DFT results

Task: estimate the r²SCAN+D4 result for (NF4)(BrF4) (I-4).
Answer: D_calc 2.47 g/cm³ and energy relative to competing phases 209 meV atom⁻¹

Task: estimate the r²SCAN+rVV10 result for defect chalcopyrite In2HgTe4.
Answer: D_calc 6.35 g/cm³, energy relative to competing phases -23 meV atom⁻¹ and cohesion energy 2.67 eV per atom
In experiments on it, the density is 6.3 g/cm³ (defect chalcopyrite (uncertain)).

Q: What does r2SCAN give for TiNbS2 (P-6m2)?
A: The D_calc is 5.59 g/cm³, the energy relative to competing phases is 32 meV atom⁻¹, the cohesion energy is 5.62 eV per atom and the DOS at E_F is 0.59 per eV per atom.

Task: estimate the r²SCAN+rVV10 result for KF·2H2O (Pmc21, no. 26).
Answer: D_calc 1.75 g/cm³, energy relative to competing phases -5 meV atom⁻¹ and cohesion energy 3.66 eV per atom
Measurements on it find a density of 1.671 g/cm³ (orthorhombic).

Q: What does r²SCAN+rVV10 give for BeMgGeSe4 (I-4, no. 82)?
A: The D_calc is 4.25 g/cm³, the energy relative to competing phases is 46 meV atom⁻¹ and the cohesion energy is 3.72 eV per atom.

Q: What does r2SCAN give for rhombohedral perovskite cesium germanium bromide?
A: The D_calc is 4.03 g/cm³, the energy relative to competing phases is -30 meV atom⁻¹ and the cohesion energy is 2.95 eV per atom.

Task: estimate the r²SCAN+rVV10 result for BaHgO2 (barium mercury oxide) (Pnnm, no. 58).
Answer: D_calc 7.48 g/cm³, energy relative to competing phases 33 meV atom⁻¹ and cohesion energy 3.93 eV per atom

Q: What does r²SCAN+rVV10 give for K2S2O3 (Pnma, no. 62)?
A: The D_calc is 2.47 g/cm³, the energy relative to competing phases is 63 meV atom⁻¹ and the cohesion energy is 4.05 eV per atom.
When K2S2O3 (phase not stated) is measured, the density is 2.23 g/cm³ (298 K).

Task: estimate the r2SCAN result for La2YBi3Te2 (lanthanum yttrium bismuth telluride) (I4/mmm, no. 139).
Answer: D_calc 7.83 g/cm³, energy relative to competing phases 26 meV atom⁻¹, cohesion energy 4.24 eV per atom and DOS at E_F 0.22 per eV per atom

Task: estimate the r2SCAN result for Y2MgZnSn2 intermetallic (Immm, no. 71).
Answer: D_calc 5.75 g/cm³, energy relative to competing phases 57 meV atom⁻¹ and DOS at E_F 0.31 per eV per atom

Task: estimate the PBE result for Ti2AlC MAX phase (P63/mmc).
Answer: D_calc 4.00 g/cm³, energy relative to competing phases -19 meV atom⁻¹, cohesion energy 6.18 eV per atom and DOS at E_F 0.33 per eV per atom
Measurements on Ti2AlC (P63/mmc) find a density of 4.1 g/cm³ (211 MAX phase).

Q: What does r2SCAN give for YAlC (yttrium aluminum carbide) (Cmcm, no. 63)?
A: The D_calc is 3.95 g/cm³, the energy relative to competing phases is 187 meV atom⁻¹, the cohesion energy is 5.44 eV per atom and the DOS at E_F is 0.19 per eV per atom.

Task: estimate the r2SCAN result for Ga3BO6 (Cm, no. 8).
Answer: D_calc 4.50 g/cm³, energy relative to competing phases 47 meV atom⁻¹ and cohesion energy 5.34 eV per atom

Task: estimate the r2SCAN result for ScMoRu2 intermetallic (Fm-3m, no. 225).
Answer: D_calc 9.30 g/cm³, cohesion energy 5.81 eV per atom and DOS at E_F 0.699 per eV per atom

Q: What does r2SCAN give for RbLiHg2Sb2 (rubidium lithium mercury antimonide) (P-3m1, no. 164)?
A: The D_calc is 6.71 g/cm³, the energy relative to competing phases is 32 meV atom⁻¹, the cohesion energy is 1.76 eV per atom and the DOS at E_F is 0.06 per eV per atom.

Task: estimate the r2SCAN result for sodium tetrafluoroborate (NaBF4) (I-42m, no. 121).
Answer: D_calc 2.64 g/cm³, energy relative to competing phases 7 meV atom⁻¹ and cohesion energy 4.97 eV per atom
Experimentally, NaBF4 (phase not stated) has a density of 2.47 g/cm³ (298 K, orthorhombic crystals).

Task: estimate the PBE result for AuKGeH (P3m1, no. 156).
Answer: D_calc 5.77 g/cm³, energy relative to competing phases 14 meV atom⁻¹, cohesion energy 2.70 eV per atom and DOS at E_F 0.28 per eV per atom

Task: estimate the r2SCAN result for Nb6AlTe (niobium aluminum telluride) (P4/nmm, no. 129).
Answer: D_calc 7.67 g/cm³, energy relative to competing phases 49 meV atom⁻¹, cohesion energy 5.77 eV per atom and DOS at E_F 0.63 per eV per atom

Q: What does r2SCAN give for ThAsSe (P4/nmm)?
A: The D_calc is 8.75 g/cm³, the energy relative to competing phases is 13 meV atom⁻¹, the cohesion energy is 5.42 eV per atom and the DOS at E_F is 0.32 per eV per atom.

Q: What does optB86b-vdW give for NbK2OBr5 (Imm2, no. 44)?
A: The D_calc is 3.65 g/cm³.

Task: estimate the PBEsol result for LuSc5Rh4 intermetallic (P4/mmm, no. 123).
Answer: D_calc 7.47 g/cm³ and DOS at E_F 0.79 per eV per atom

Task: estimate the r²SCAN+rVV10 result for ZnCu2GeO4 (Pmn21, no. 31).
Answer: D_calc 5.96 g/cm³, energy relative to competing phases 154 meV atom⁻¹ and cohesion energy 4.37 eV per atom

Q: What does r²SCAN+rVV10 give for potassium pentaselenide (K2Se5) (Cmcm, no. 63)?
A: The D_calc is 4.00 g/cm³, the energy relative to competing phases is -12 meV atom⁻¹ and the cohesion energy is 2.89 eV per atom.

Task: estimate the r²SCAN+rVV10 result for YCl3 (P63/mcm).
Answer: D_calc 2.69 g/cm³ and cohesion energy 4.66 eV per atom
In experiments on YCl3 (C2/m), the density is 2.67 g/cm³ and the cohesive energy is 4.64 eV per atom (heats of formation).

Q: What does r²SCAN+rVV10 give for SrIrH7 (strontium iridium hydride) (P21/m, no. 11)?
A: The D_calc is 5.56 g/cm³, the energy relative to competing phases is -15 meV atom⁻¹ and the cohesion energy is 3.31 eV per atom.

Task: estimate the r²SCAN+rVV10 result for BaCd3Te4 (barium cadmium telluride) (P3121, no. 152).
Answer: D_calc 5.49 g/cm³, energy relative to competing phases 180 meV atom⁻¹ and cohesion energy 2.77 eV per atom

Q: What does PBE give for Li2CaGe2 (I4/mmm)?
A: The D_calc is 3.26 g/cm³, the energy relative to competing phases is 31 meV atom⁻¹, the cohesion energy is 2.98 eV per atom and the DOS at E_F is 0.30 per eV per atom.

Q: What does r²SCAN+rVV10 give for Th2SrN2F4 (I4/mmm, no. 139)?
A: The D_calc is 7.62 g/cm³, the energy relative to competing phases is 8 meV atom⁻¹ and the cohesion energy is 6.63 eV per atom.

Q: What does r²SCAN+D4 give for LiCuS (lithium copper sulfide) (Cmcm, no. 63)?
A: The D_calc is 3.40 g/cm³.

Q: What does r2SCAN give for MgCd(SCN)4 (Pc)?
A: The D_calc is 1.88 g/cm³, the energy relative to competing phases is 272 meV atom⁻¹ and the cohesion energy is 4.67 eV per atom.

Task: estimate the r2SCAN result for Hf2TlS (P-6m2).
Answer: D_calc 12.32 g/cm³, energy relative to competing phases 77 meV atom⁻¹, cohesion energy 5.24 eV per atom and DOS at E_F 0.46 per eV per atom

Task: estimate the r2SCAN result for ZnGeP2O7 (P3, no. 143).
Answer: D_calc 2.92 g/cm³, energy relative to competing phases 84 meV atom⁻¹ and cohesion energy 4.91 eV per atom